DFT results

We ran HSE06-D3(BJ)//r2SCAN+rVV10 with a ωB97M-V cluster correction on the etch step (*N)2(*NH)SiCl + HF(g) → (*N)(*NH)SiClF + *NH (HF breaking the Si-N back bond (to *N)) on Cl/NH-terminated β-Si3N4(0001) (6.0 Cl/nm², 6.0 NH/nm²) (1.50 nm² surface cell) (remark: not checked against measurements) and found that its reactant adsorption energy (negative if bound) is -0.15 eV and its reaction energy ΔEr (product relative to isolated reactants) is 0.17 eV. When the etch step (*Ge)(*GeF)GeF2 + H2O(g) → (*Ge)GeF2(OH) + *GeHF (H2O breaking the Ge-Ge chain bond; once the site has reacted with 1 F2) on Ge(110), with one F on each top Ge atom (1.36 nm² cell) is calculated with r2SCAN+rVV10 (remark: not checked against measurements), the reactant adsorption energy (negative if bound) is -0.79 eV and the reaction energy ΔEr (product relative to isolated reactants) is -0.56 eV. When the etch step (*Si)(*SiH)2Si• + C2F6(g) → (*Si)(*SiH)2SiF + CF3(CF2)(g) (the dangling bond taking F from C2F6) on Si(110) surface with each topmost Si atom bonded to one H atom (1.25 nm² surface cell) is calculated with r2SCAN+rVV10 (remark: not checked against measurements), the reactant adsorption energy (negative if bound) is -0.18 eV, the E_rxn (non-interacting products minus non-interacting reactants) is -0.48 eV, the reaction energy from separated reactants to adsorbed products is -0.73 eV and the E_des of the gaseous product is 0.25 eV. We ran rev-vdW-DF2//r2SCAN+rVV10 on the reaction O-H* + Ta(NtBu)(NMe2)3 → O-Ta(NtBu)(NMe2)2* + HNMe2 (first ligand exchange) on SiO2(101) (α-cristobalite, 4.9 single silanols/nm²) (1.63 nm² supercell) (remark: not checked against measurements) and found that its reactant adsorption energy (negative if bound) is -1.08 eV, its E_rxn (non-interacting reactants to non-interacting products) is -1.28 eV, its reaction energy ΔE at the best site sampled, with reactants and products at infinite separation is -1.49 eV, its reaction energy from isolated reactants to adsorbed products (before desorption) is -2.16 eV and its ΔE_des (gaseous product) is 0.88 eV.